{"formula": "wurtzite AlN with B on 8.33% of the cation sites and Gd on 8.33% of the cation sites", "case": "stress-free, one quasi-random Al40B4Gd4N48 cell", "xc": "r2SCAN+rVV10", "calculated density [g cm⁻³]": 3.957, "effective polar phonon frequency perpendicular to c [cm^-1]": 600, "effective polar phonon frequency along c [cm^-1]": 564}
{"formula": "non-crystalline In–Ga–Zn oxide with [In]:[Ga]:[Zn] = 2:1:3", "case": "In atom (bonded to 6 O; 3.59 Å from the defect) at an O vacancy (charge +2; the missing O was bonded to 1 In and 2 Zn; nearest metals Zn at 2.2 Å, Zn at 2.3 Å, In at 2.4 Å, Zn at 3.1 Å and In at 3.1 Å)", "xc": "LAK on r2SCAN geometries", "remark": "such values missed their lab check, which had only other elements; a learned potential made the glass", "¹¹⁵In C_Q [MHz]": 196}